Simulation summary

PET-OMat-S+D3(BJ) (machine-learned potential) gives monoclinic Ga₄Se₃S (Cm) (ordered, space group Cm, 50% unlike pairs) a relative energy taking the Cm atomic ordering with 39% unlike-species pairs as zero of -1.584 meV/atom.

HSE06 hybrid DFT predicts that monoclinic Sr₂Mg₂ZnHg₃Si₄ (Cm) (ordered, space group Cm, 50% unlike pairs) (remark: doubtful: it includes the strain energy of another functional's geometry) has a relative energy taking the Cm atomic ordering with 39% unlike-species pairs as zero of 3.505 meV/atom.